Simulation summary

MnCo3 (Pm-3m)
functional: r²SCAN
lowest optical phonon at the zone centre (negative if imaginary): 204.1 cm⁻¹

γ-trisilicon tetranitride (No. 227)
functional: MACE-MPA-0 (machine-learned potential)
lowest optical phonon at the zone centre (negative if imaginary): 305.5 cm⁻¹

Ca3Pd6Sn2Pb (C2/m)
functional: HSE
volume: 21.5 Å³ per atom

Ba₂CuZnGe₂ (No. 187)
functional: r²SCAN
energy of formation: -0.50 eV per atom